{"formula": "Fe₆Ga₂B", "sg": "P-62m, No. 189", "xc": "r2SCAN meta-GGA", "mass per unit volume [g/cm3]": 7.73, "formation energy with respect to competing phases [meV per atom]": 21, "cohesive energy of the solid [eV atom⁻¹]": 4.57, "electronic density of states at the Fermi level N(EF) [per eV per atom]": 0.64}
{"formula": "HfTaSi", "sg": "P4/mbm, No. 127", "xc": "r²SCAN, intrinsic part, bands filled at 300 K", "r2SCAN SHC [ħ/e S/cm]": -459, "r²SCAN intrinsic SHC for a spin current polarized along its flow direction [ħ/e S/cm]": 180}
{"formula": "CaGe3Te4", "sg": "R3m", "case": "(10-11) surface", "xc": "r²SCAN+rVV10", "surface energy [J m⁻²]": 0.43}
{"formula": "Cs3AsTe3", "sg": "C2/c", "case": "(11-1) surface", "xc": "r²SCAN+rVV10", "surface energy [J m⁻²]": 0.27}